Simulation summary

α-GeSe in Pnma, interstitial As; r2SCAN+rVV10 (remark: this charge state isn't settled); r_min(As–Ge), charge state q = +1: 2.49 angstrom; r_min(As–Se), charge state q = -1: 2.30 angstrom